Calculated properties

[r2SCAN] interstitial C at the coincidence interface of Al3Sc(111) with N-terminated WC-type TaN(0001), most stable interstitial site, one solute atom per 0.87 nm², matched at 1:4 surface cells, rotated by 0°, TaN strained by -1.6% and -1.6% (remark: not checked against measurements; an idealized interface, with no sites tried inside the TaN): ΔE_seg (bulk interstitial reference in Al3Sc, negative = segregation favored) = -0.09 eV
[r2SCAN] B in an interstitial site at the commensurate Al3Sc(111)/low-quartz SiO2(0001) interface with O termination on the SiO2 side, area per solute 0.87 nm², supercell with 3:4 surface cells, rotation angle 30°, in-plane strains in SiO2 of 1.7% and 1.7% (remark: not checked against measurements; an idealized interface, with no sites tried inside the SiO2; the partner has distorted; depends on the coverage, as the displaced atoms near their own image; may depend strongly on the coverage; a lower structure may exist): ground-state-site segregation energy from an interstitial site in bulk Al3Sc (negative if energetically favourable) = -1.99 eV
[r2SCAN] interstitial N at the coincidence interface of Al3Sc(111) with N-terminated wurtzite AlN(000-1), area per solute 1.16 nm², supercell with 4:13 surface cells, rotation angle 13.9°, in-plane strains in AlN of 3.2% and 3.2% (remark: not checked against measurements; an idealized interface, with no sites tried inside the AlN): ground-state-site segregation energy from an interstitial site in bulk Al3Sc (negative if energetically favourable) = -1.56 eV